Calculated properties

Within DFT (r2SCAN), AlGaNP (P1) (under uniaxial strain of +2.25% in the [100] direction, other dimensions fixed) (remark: without LO-TO splitting) is found to have a highest phonon wavenumber at q = 0 (without LO–TO splitting) of 665 cm-1.
Sc3MgO (scandium magnesium oxide) (Pm-3m) was studied in hybrid DFT (HSE06) (remark: without LO-TO splitting), where its highest phonon wavenumber at q = 0 (without LO–TO splitting) equals 408 cm-1.
AlIn3N2PAs (P1) (-3% uniaxial deformation along [001]) was studied in PET-MAD-S 1.6 (machine-learned potential) (remark: without LO-TO splitting), where its highest phonon wavenumber at q = 0 (without LO–TO splitting) equals 657 cm-1.
Sc2CSe (P6_3/mmc) was studied in DFT (PBEsol) (remark: without LO-TO splitting), where its highest phonon wavenumber at q = 0 (without LO–TO splitting) equals 569 cm-1.
Ca2Mg2Au4AlGa (C222) (-3% biaxial strain in the (010) plane) was studied in DFT (r2SCAN) (remark: without LO-TO splitting), where its highest phonon wavenumber at q = 0 (without LO–TO splitting) equals 344 cm-1.
Within BEEF-vdW, ZnHg3Te4 (zinc mercury telluride) (Amm2) (remark: without LO-TO splitting) is found to have a highest phonon wavenumber at q = 0 (without LO–TO splitting) of 142 cm-1.
Within rVV10, NiSe2 (nickel selenide) (P-3m1) (+1.2% (0001) biaxial strain) (remark: without LO-TO splitting) is found to have a highest phonon wavenumber at q = 0 (without LO–TO splitting) of 240 cm-1.
Ba2AuP (Fm-3m) was studied in DFT (PBEsol) (remark: without LO-TO splitting), where its highest phonon wavenumber at q = 0 (without LO–TO splitting) equals 146 cm-1.
As2S3 (Pnma) was studied in DFT (LDA) (remark: without LO-TO splitting), where its highest phonon wavenumber at q = 0 (without LO–TO splitting) equals 379 cm-1.
Within DFT (PBEsol), BaScAu2 (P4/mmm) (remark: without LO-TO splitting) is found to have a highest phonon wavenumber at q = 0 (without LO–TO splitting) of 188 cm-1.
InAl5P6 (indium aluminum phosphide) (P3m1) was studied in PET-OMat-S (machine-learned potential) (remark: without LO-TO splitting), where its highest phonon wavenumber at q = 0 (without LO–TO splitting) equals 462 cm-1.
Within BEEF-vdW, rocksalt NbC (+0.75% uniaxial deformation along [111]) (remark: without LO-TO splitting) is found to have a highest phonon wavenumber at q = 0 (without LO–TO splitting) of 509 cm-1. Measurements on unstrained NbC (Fm-3m) find a zone-centre TO phonon of 17 THz (zone-centre optical mode, TO and LO not distinguished).
MoN (molybdenum nitride) (P6_3/mmc) (under uniaxial strain of +1% in the [0001] direction, other dimensions fixed) was studied in MACE-MPA-0 (machine-learned potential) (remark: without LO-TO splitting), where its highest phonon wavenumber at q = 0 (without LO–TO splitting) equals 606 cm-1.
the Pt-Li-Cu compound PtLi2Cu4 (I4/mmm) was studied in MACE-MPA-0 (machine-learned potential) (remark: without LO-TO splitting), where its highest phonon wavenumber at q = 0 (without LO–TO splitting) equals 466 cm-1.
the Au-Pd compound AuPd (P-6m2) was studied in DFT (r2SCAN) (remark: without LO-TO splitting), where its highest phonon wavenumber at q = 0 (without LO–TO splitting) equals 181 cm-1.
Within PET-OMat-S (machine-learned potential), Al3BP3Sb (P3m1) (remark: without LO-TO splitting) is found to have a highest phonon wavenumber at q = 0 (without LO–TO splitting) of 585 cm-1.
Within PET-MAD-S 1.6 (machine-learned potential), MgCdHgTe3 (Imm2) (remark: without LO-TO splitting) is found to have a highest phonon wavenumber at q = 0 (without LO–TO splitting) of 259 cm-1.
BaCoSiO6 (P312) was studied in hybrid DFT (HSE06) (remark: not the ground state; without LO-TO splitting), where its highest phonon wavenumber at q = 0 (without LO–TO splitting) equals 737 cm-1.
the Rh-Pd compound RhPd5 (P4/mmm) was studied in DFT (r2SCAN) (remark: without LO-TO splitting), where its highest phonon wavenumber at q = 0 (without LO–TO splitting) equals 225 cm-1.
Within MACE-MPA-0 (machine-learned potential), CaRuO4 (calcium ruthenium oxide) (I4_1/a) (remark: without LO-TO splitting) is found to have a highest phonon wavenumber at q = 0 (without LO–TO splitting) of 762 cm-1.
Sb3Se2 (R-3m) (biaxially strained by -3.6% in the (0001) plane, cell otherwise fixed) was studied in DFT (PBEsol) (remark: without LO-TO splitting), where its highest phonon wavenumber at q = 0 (without LO–TO splitting) equals 186 cm-1.
Al2S3 (aluminum sulfide) (C2/m) (lattice parameters set to Ga2S3 values) was studied in r²SCAN+D3(BJ) (remark: without LO-TO splitting), where its highest phonon wavenumber at q = 0 (without LO–TO splitting) equals 546 cm-1.
HI (Cmc21) (at 1 GPa) was studied in r²SCAN+D3(BJ) (remark: without LO-TO splitting), where its highest phonon wavenumber at q = 0 (without LO–TO splitting) equals 1952 cm-1.
Within PET-OMat-S (machine-learned potential), Ca6HfS8 (calcium hafnium sulfide) (Fm-3m) (remark: without LO-TO splitting) is found to have a highest phonon wavenumber at q = 0 (without LO–TO splitting) of 302 cm-1.